DFT results

[DD-r2SCAN] 4H-SiC, Niᵢ, in its lowest form at each charge (remark: not checked against measurements): relaxation volume in charge state +1 with the Fermi level at the valence band maximum = 9.3 Å^3, relaxation volume in charge state +1 with the Fermi level at the conduction band minimum = 9.8 Å^3, biaxial strain coefficient of the formation energy ((001) plane, tensile strain positive) in charge state +1, Fermi energy at the valence-band maximum = -284 meV/%, strain sensitivity of the defect formation energy under [100] uniaxial tensile stress, signed minimum over orientations (q = +1, Fermi level at VBM) = -118 meV/%, strain coefficient of the formation energy (tension positive) for uniaxial loading along [100] with free lateral relaxation, most positive over orientations, charge +1, Fermi level at E_V = -104 meV/%
[HSE06] HfO2 (Pca21), N on O's site next to a vacancy of O, in the lowest form on its migration path (remark: a rival form or path lies close; not checked against measurements): relaxation volume in charge state +1 with the Fermi level at the valence band maximum = 1.3 Å^3, relaxation volume in charge state +1 with the Fermi level at the conduction band minimum = 2.7 Å^3